{"compound": "BN (boron nitride)", "space_group": "#216", "system": "vanadium-on-B substitution", "method": "DD-RSH-CAM", "closest vanadium–nitrogen distance, charge state +2 [Å]": 1.73, "displacement of V from the lattice site in charge state +2 [Å]": 0.02, "closest vanadium–nitrogen distance, charge state +1 [Å]": 1.77, "displacement of V from the lattice site in charge state +1 [Å]": 0.02, "closest vanadium–nitrogen distance, charge state 0 [Å]": 1.81, "displacement of V from the lattice site in charge state 0 [Å]": 0.01}
{"compound": "GaAl7N8", "space_group": "#8", "system": "vanadium-on-Al substitution, chemically ordered alloy, 4b site, 4 N neighbors, mean bond length 1.89 Å", "method": "HSE06", "closest vanadium–nitrogen distance, charge state +2 [Å]": 1.80, "displacement of V from the lattice site in charge state +2 [Å]": 0.01, "closest vanadium–nitrogen distance, charge state +1 [Å]": 1.87, "displacement of V from the lattice site in charge state +1 [Å]": 0.04, "closest vanadium–nitrogen distance, charge state 0 [Å]": 1.95, "displacement of V from the lattice site in charge state 0 [Å]": 0.05}